Calculated properties

RPBE on r2SCAN+rVV10 geometries run on one Nb atom on free-standing monolayer 1H-MoS2 with O in place of one S of the upper face (remark: not checked against measurements; a trap on the path costs more to leave; from below, a trap on the path costs more to leave; assumes that the spin changes freely) finished: penetration barrier from above, relative to the landing site = 2.45 eV, ΔE‡ for upward passage through the sheet, relative to the landing site on the lower face = 1.99 eV
RPBE on r2SCAN+rVV10 geometries run on Mo/1H-WSe2 free-standing monolayer with a four-Se vacancy cluster made of two adjacent empty columns (one Mo atom) (remark: not checked against measurements; leaving the opening costs more) finished: energy barrier for passing through the monolayer from the landing site = 1.32 eV
rev-vdW-DF2 on r2SCAN+rVV10 geometries run on one Hf atom on a perfect, vacancy-free 1T-PtSe2 ML sheet (freestanding) (remark: not checked against measurements; may not be converged) finished: energy barrier for passing through the monolayer from the landing site = 1.35 eV
r2SCAN+rVV10 run on one W atom on free-standing monolayer 1H-WSe2 with one Se vacancy in the upper face (remark: not checked against measurements; from below, a trap on the path costs more to leave; assumes that the spin changes freely) finished: penetration barrier from above, relative to the landing site = 3.88 eV, ΔE‡ for upward passage through the sheet, relative to the landing site on the lower face = 0.44 eV
HSE06+rVV10 on r2SCAN+rVV10 geometries run on isolated Li atom on a suspended pristine GaSe monolayer (remark: not checked against measurements) finished: energy barrier for passing through the monolayer from the landing site = 0.91 eV
HSE06+rVV10 on r2SCAN+rVV10 geometries run on one Cr atom on suspended single-layer 1T-ZrS2 with a closest-spaced pair of V_S, one per face (remark: not checked against measurements; the empty opening is metastable) finished: energy barrier for passing through the monolayer from the landing site = 1.39 eV
HSE06+rVV10 on r2SCAN+rVV10 geometries run on one Sn atom on a perfect, vacancy-free 1T-PtSe2 ML sheet (freestanding) (remark: not checked against measurements; a trap on the path costs more to leave) finished: energy barrier for passing through the monolayer from the landing site = 1.55 eV
RPBE on rev-vdW-DF2 geometries run on single Cu atom on S-deficient freestanding monolayer 1H-TaS2, one S atom removed from the top surface (remark: not checked against measurements) finished: penetration barrier from above, relative to the landing site = 2.77 eV, ΔE‡ for upward passage through the sheet, relative to the landing site on the lower face = 2.27 eV
r2SCAN+rVV10 run on Co/1H-WSe2 free-standing monolayer with a four-Se vacancy cluster made of two adjacent empty columns (one Co atom) (remark: not checked against measurements; assumes that the spin changes freely; leaving the opening costs more) finished: energy barrier for passing through the monolayer from the landing site = 0.82 eV
rev-vdW-DF2 on r2SCAN+rVV10 geometries run on one Sn atom on free-standing monolayer 1H-WS2 with two neighbouring S vacancies in the upper face (remark: not checked against measurements; assumes that the spin changes freely) finished: penetration barrier from above, relative to the landing site = 5.60 eV, ΔE‡ for upward passage through the sheet, relative to the landing site on the lower face = 4.00 eV
rev-vdW-DF2 run on single Ti atom on free-standing monolayer 1H-TaS2 with a single Ta vacancy (remark: not checked against measurements; the atom falls into the opening, which then holds it; a hop in from further out wasn't calculated; leaving the opening costs more) finished: energy barrier for passing through the monolayer from the landing site = 0.00 eV
RPBE on r2SCAN+rVV10 geometries run on lone Ni adatom on suspended monolayer graphene with a Stone-Wales defect (remark: not checked against measurements) finished: energy barrier for passing through the monolayer from the landing site = 3.24 eV